First-principles data

A neutral Pd-on-Na antisite defect in trigonal Na2PdC2 (P-3m1, no. 164) (under -2% of biaxial strain in the (0001) plane (on the ordered crystal's own axes), 30-atom cell, from the pure elements) was studied in MACE-MPA-0 (machine-learned potential), where its formation energy equals 1.6 eV.
rhombohedral Ca2NI (R-3m, no. 166) was studied in HSE06@PBE, where its calculated width of the largest electronic gap close to EF equals 3.479 eV and its calculated occupied-unoccupied gap equals 3.479 eV.
Within DFT-PBEsol, the (110) surface of Na3Bi (Fm-3m) (13.4 Å film) is found to have a work function Φ of 3.5 eV.
Within DFT (r2SCAN), the (0001) surface of RhPd2 (P-3m1) (6.7 Å film) (remark: doubtful: it includes the strain energy of another functional's geometry) is found to have a surface energy σ of 1.5 J/m^2.
Within TPSS, monoclinic InAlO3 (Cm, no. 8) (remark: doubtful: it includes the strain energy of another functional's geometry) is found to have an enthalpy of formation of -2.2 eV/atom.
Within DFT-PBE, a Si-on-P substitution (site 1 of 4) in rhombohedral Ga3BP4 (R3m, no. 160) (6.25% Si) is found to have a lattice parameter along the a axis of 3.720 Å, a cell parameter along the c axis of 37.10 Å, an average distance from the dopant site to its 4 nearest neighbors of 2.269 Å and a ΔV/V (per-atom volumes) of 0.005 %.
a (11-20)-oriented trigonal ordered Cd0.5Zn0.5Se surface (P3m1, no. 156) (8.4 Å film) was studied in DFT-PBE, where its electron affinity (EA) equals 4.1 eV.
The (11-20) surface of Al2SbP (R3m) (8.2 Å film) was studied in MACE-MPA-0 (machine-learned potential), where its surface energy σ equals 0.5 J/m^2.